Formula  Symmetry  Case  Method  Result
HgCd₂S₂Se  I4̄m2  -  LDA  softest optical mode frequency at q = 0 (negative if unstable) 32.55 cm-1
ZrNbV4  F-43m  -  PBEsol  softest optical mode frequency at q = 0 (negative if unstable) 172.0 cm-1
Nb₅Mo  Cmmm  -  PBEsol  softest optical mode frequency at q = 0 (negative if unstable) 120.8 cm-1
NaBHfO₄  I4̄  -  PBEsol  softest optical mode frequency at q = 0 (negative if unstable) 118.8 cm-1
MnFePt₂  I4̄m2  -  PET-OMat-S (machine-learned potential)  softest optical mode frequency at q = 0 (negative if unstable) 107.9 cm-1
gallium orthovanadate  I4̄  under 2 GPa  PET-MAD-S 1.6 (machine-learned potential)  softest optical mode frequency at q = 0 (negative if unstable) 128.4 cm-1
SnSi₃  R3m  -  PBEsol  softest optical mode frequency at q = 0 (negative if unstable) 73.66 cm-1; Tr(κL)/3 at room temperature 43.08 W/m-K; 300 K lattice thermal conductivity (LTC) transverse to the c axis 47.61 W/m-K; lattice thermal conductivity (κxx + κyy + κzz)/3 at room temperature with one isotope per element 48.87 W/m-K
LuRhAu₂  P4/mmm  using the ScRhAu₂ cell parameters  HSE06  softest optical mode frequency at q = 0 (negative if unstable) 109.3 cm-1
IrPt₃Si₈  Pm3̄m  -  MACE-MPA-0 (machine-learned potential)  softest optical mode frequency at q = 0 (negative if unstable) 74.87 cm-1
NiIn2  Fm-3m  +2% biaxial strain in the (001) plane, other dimensions held  WC  softest optical mode frequency at q = 0 (negative if unstable) 126.0 cm-1
Y2ScInN4  Cmmm  +2.4% biaxial strain in the (001) plane, other dimensions held  PBEsol  softest optical mode frequency at q = 0 (negative if unstable) -25.74 cm-1
BiSbOS₂  P4/nmm  -  rVV10  softest optical mode frequency at q = 0 (negative if unstable) -138.8 cm-1
Li₂ClBr  P4̄m2  under 1 GPa  PBEsol  softest optical mode frequency at q = 0 (negative if unstable) 79.75 cm-1; direction-averaged optical dielectric constant 2.751; zero-frequency electronic refractive index (directional average) 1.659; optical birefringence (extraordinary minus ordinary) -0.002
Y2ZnGeN4  I-4  on the lattice of Sc2ZnGeN4  r²SCAN  softest optical mode frequency at q = 0 (negative if unstable) 106.5 cm-1
Cu5In  C2/m  +3% biaxial strain in the (001) plane, other dimensions held  r²SCAN  softest optical mode frequency at q = 0 (negative if unstable) 66.04 cm-1
TiAuAl  P-6m2  -  MACE-MPA-0 (machine-learned potential)  softest optical mode frequency at q = 0 (negative if unstable) 101.8 cm-1
LiYS2  I-42d  -  r²SCAN  softest optical mode frequency at q = 0 (negative if unstable) 85.53 cm-1; direction-averaged optical dielectric constant 4.026; zero-frequency electronic refractive index (directional average) 2.006; optical birefringence (extraordinary minus ordinary) 0.046
SnSb2Te4  R-3m  -  LDA  softest optical mode frequency at q = 0 (negative if unstable) 38.59 cm-1
zirconium(IV) selenide  Pnma  -  PBEsol  softest optical mode frequency at q = 0 (negative if unstable) 52.58 cm-1
NbRu₃  P6₃/mmc  -  MACE-MPA-0 (machine-learned potential)  softest optical mode frequency at q = 0 (negative if unstable) 58.31 cm-1
beta′-TiNi₂Al  -  -  SOGGA  softest optical mode frequency at q = 0 (negative if unstable) 124.1 cm-1
Cu₅Ag₃  Amm2  -  HSE06  softest optical mode frequency at q = 0 (negative if unstable) 53.05 cm-1
RhIn₂  Cmc2₁  uniaxially strained by -1.5% along [001]  r²SCAN  softest optical mode frequency at q = 0 (negative if unstable) 31.45 cm-1
SrPbTi₂O₆  Pmm2  -  MACE-MPA-0 (machine-learned potential)  softest optical mode frequency at q = 0 (negative if unstable) 67.33 cm-1
cubic perovskite caesium magnesium chloride  -  -  PBEsol  softest optical mode frequency at q = 0 (negative if unstable) 80.38 cm-1; Tr(κL)/3 at room temperature 1.442 W/m-K; lattice thermal conductivity (κxx + κyy + κzz)/3 at room temperature with one isotope per element 1.461 W/m-K; direction-averaged optical dielectric constant 3.097; zero-frequency electronic refractive index (directional average) 1.760; optical birefringence (extraordinary minus ordinary) 0.000
Ba₂LuAsO₆  Fm3̄m  -  r²SCAN  softest optical mode frequency at q = 0 (negative if unstable) 127.4 cm-1; direction-averaged optical dielectric constant 4.209; zero-frequency electronic refractive index (directional average) 2.052; optical birefringence (extraordinary minus ordinary) 0.000
HgZn₃S₄  Cm  -  HSE06  softest optical mode frequency at q = 0 (negative if unstable) 37.15 cm-1
HfTiCSb  P63mc  -  PET-OMat-S (machine-learned potential)  softest optical mode frequency at q = 0 (negative if unstable) 65.77 cm-1
Rb2AgRhF6  Fm-3m  -  PBEsol  softest optical mode frequency at q = 0 (negative if unstable) -28.74 cm-1; optical birefringence (extraordinary minus ordinary) 0.000
MgNbZn₂  Fm3̄m  -  PBEsol  softest optical mode frequency at q = 0 (negative if unstable) 149.7 cm-1; electron-phonon interaction constant lambda 0.525; conduction-electron mean free path at room temperature 2.886 nm
In₃Al₂P₄Sb  Imm2  uniaxially strained by +1.6% along [100], zero transverse strain  r²SCAN  softest optical mode frequency at q = 0 (negative if unstable) 47.11 cm-1
Sn4PbGeS2Te4  Cm  -  r²SCAN  softest optical mode frequency at q = 0 (negative if unstable) 35.53 cm-1